r2SCAN meta-GGA gives the 11 non-hydroxyl O atoms (those within 4 Å of the defect) at interstitial H (charge -1; as a hydroxyl; nearest metals Zn at 2.2 Å, Ga at 2.4 Å, Ga at 2.6 Å, In at 2.7 Å and Ga at 3.1 Å) in amorphous InGaZnO4 (remark: not checked against measurements; a learned potential made the glass; the structure isn't a minimum in HSE06; metals trap two of the electrons, and in HSE06 such forms are almost never as stable as charge +1; includes a lasting rearrangement of the glass; without the cell's charged background, about 0.2 eV higher per unit of positive charge) a mean initial-state O 1s core-level shift (CLS) in binding energy vs. the same atoms without the defect of -0.03 eV.